DFT results

## the gas-phase dissociative electron attachment e⁻ + AlMe(NH2)2 → AlMe(NH2) + NH2⁻
CCSD(T)//ωB97X-D3(BJ) results
remark: not checked against measurements
thermochemical threshold at 0 K: 3.91 eV

## dissociative ionization of gas-phase TeH(NCO) by electron impact to give Te(NCO)⁺ + H + 2e⁻
B2GP-PLYP-D3(BJ)//ωB97X-D3(BJ) results
remark: not checked against measurements
thermochemical threshold at 0 K: 11.15 eV

## gas-phase dissociative electron attachment e⁻ + GaH(OMe) → GaH + OCH3⁻
CCSD(T)//ωB97X-D3(BJ) results
remark: not checked against measurements
thermochemical threshold at 0 K: 0.82 eV

## gas-phase dissociative ionization e⁻ + As(tBu) → As + tBu⁺ + 2 e⁻
r2SCAN-D4//ωB97X-D3(BJ) results
remark: not checked against measurements
thermochemical threshold at 0 K: 8.72 eV

## gas-phase dissociative ionization e⁻ + SiI(NMe2) → SiI⁺ + NMe2 + 2 e⁻
ωB97M-V//ωB97X-D3(BJ) results
remark: not checked against measurements
thermochemical threshold at 0 K: 11.05 eV

## ion-pair process e⁻ + Ru(CO)3(N2) → [Ru(CO)3]⁻ + [N2]⁺ + e⁻ (gas phase)
r2SCAN-D4//ωB97X-D3(BJ) results
remark: not checked against measurements
thermochemical threshold at 0 K: 14.56 eV

## gas-phase Ru(CO)(PH3)⁺ production via e⁻ + Ru(CO)2(PH3) → Ru(CO)(PH3)⁺ + CO + 2e⁻
B2GP-PLYP-D3(BJ)//ωB97X-D3(BJ) results
remark: not checked against measurements
thermochemical threshold at 0 K: 8.90 eV

## the gas-phase dissociative ionization e⁻ + AlCl2(OSiH3) → AlCl2 + SiH3O⁺ (rearranged) + 2 e⁻
r2SCAN-D4//ωB97X-D3(BJ) results
remark: not checked against measurements
thermochemical threshold at 0 K: 11.81 eV

## gas-phase reaction e + RuI → I⁺ + Ru + 2e
PBE0-D3(BJ)//ωB97X-D3(BJ) results
remark: not checked against measurements; includes a large, rough spin-orbit shift; an atom's spin-orbit lowering may be too small
thermochemical threshold at 0 K: 12.94 eV

## the gas-phase ion-pair formation e⁻ + InMe(NHMe) → In(NHMe)⁺ + CH3⁻ + e⁻
r2SCAN-D4//ωB97X-D3(BJ) results
remark: not checked against measurements
thermochemical threshold at 0 K: 8.08 eV

## gas-phase ion-pair formation e⁻ + Ir(MeCp)(chd) → Ir(chd)⁺ + MeCp⁻ + e⁻, chd: 1,3-cyclohexadiene
r2SCAN-D4//ωB97X-D3(BJ) results
remark: not checked against measurements
thermochemical threshold at 0 K: 9.84 eV

## gas-phase dissociative ionization e⁻ + MnMe2 → MnMe + CH3⁺ + 2 e⁻
ωB97M-V//ωB97X-D3(BJ) results
remark: not checked against measurements; a ground state's spin is unsure
thermochemical threshold at 0 K: 12.57 eV